Calculated properties

| compound | symmetry | theory | Vzz at the La nucleus [×10²¹ V/m²] | EFG asymmetry parameter η at the La site | unsigned quadrupole coupling constant (QCC) of La [MHz] | highest pure quadrupole resonance frequency of lanthanum [MHz] |
|---|---|---|---|---|---|---|
| La2In3Ge3 (lanthanum indium germanide) | #47 | r²SCAN | 3.94 | 0.66 | 19.6 | 4.01 |